Computed values

SiFN(CH3)2 adsorbed on Si-terminated CoSi2(111)
functional: r2SCAN+rVV10//rev-vdW-DF2
remark: the same calculation in rev-vdW-DF2 missed its lab check
formation energy (against CH4(g), NH3(g), SiH4(g), HF(g) and H2(g)): -0.92 eV

the reaction Ru(dmbd)* + O* → Ru(CH3C(CH)C(CH2)CH3)* + OH* on Ru(10-11), dmbd: 2,3-dimethylbutadiene
functional: r2SCAN+rVV10//rev-vdW-DF2
remark: the same calculation in rev-vdW-DF2 missed its lab check
activation barrier from the separately adsorbed reactants: 1.69 eV

amorphous InGaZnO₄ generated with a cooling rate of 3 K/ps, H atom (of a hydroxyl; nearest O at 0.970 and 2.15 Å; its O has Zn at 2.13 Å (which has 5 O), In at 2.21 Å (5 O), In at 2.49 Å (6 O)) at interstitial H (charge +1; as a hydroxyl; nearest metals Zn at 2.4 Å, Zn at 2.5 Å, In at 2.6 Å, In at 2.8 Å and Ga at 3.3 Å)
functional: LAK on r2SCAN geometries
remark: such values missed their lab check, which had only other elements; a learned potential made the glass
quadrupole coupling C_Q of ²H: 0.291 MHz
field-gradient asymmetry η: 0.02

8-cation-layer α-Al₂O₃(011̄2) slab (corundum, R3̄c) in vacuum, 3 adsorbed H₂O per face per 24 Å² surface unit cell, indices based on a 4.8 × 4.8 × 13.0 Å unit cell
functional: r2SCAN+rVV10
remark: this method missed its lab check
surface energy (mean of both faces, relative to the crystal and free H2O at 0 K): -0.7 J/m²
energy change from the bare film (per H2O taken up, negative if favorable): -1.449 eV